Calculated properties

Compound, Symmetry, System, Functional, Remark, γ_surf [J m-2]
Hf2ZrNi (110) surface, "P4/mmm, No. 123", 4.5 Å film, PET-OMat-S (machine-learned potential), -, 1.39
Hf2Zr2NbN5 (110) surface, "I4mm, No. 107", 4.5 Å film, HSE03, doubtful: it includes the strain energy of another functional's geometry, 1.53
VRh3Ga2 (110) surface, "P4/mmm, No. 123", 8.0 Å film, HSE12s, doubtful: it includes the strain energy of another functional's geometry, 1.83
MgRuRhSi, F-43m, "(110) surface, 8.4 Å film", LDA, doubtful: it includes the strain energy of another functional's geometry, 2.14
Ba2SrCa (110) surface, "F-43m, No. 216", 9.9 Å film, PET-MAD-S 1.6 (machine-learned potential), -, 0.37
BeAs2 (001) surface, "P2_1/c, No. 14", 11.0 Å film, HSE06, -, 0.96
SrMgHfPt2 (100) surface, "I-4m2, No. 119", 4.3 Å film, r2SCAN+SOC, doubtful: it includes the strain energy of another functional's geometry, 1.19
SrZnCl4, I41/a, "(001) surface, 10.7 Å film", PET-OMAD-S (machine-learned potential), -, 0.20